Simulation summary

HSE06 on r2SCAN geometries run on a-InGaZnO4, Zn atom (bonded to 4 O; 3.66 Å from the defect) at an O vacancy (charge +2; the missing O was bonded to 2 Ga and 1 Zn; nearest metals Ga at 2.1 Å, Zn at 2.2 Å, Ga at 2.6 Å, Zn at 3.0 Å and In at 3.2 Å) (remark: such values missed their lab check; a learned potential made the glass) finished: nuclear quadrupole coupling constant C_Q of ⁶⁷Zn = -20.5 MHz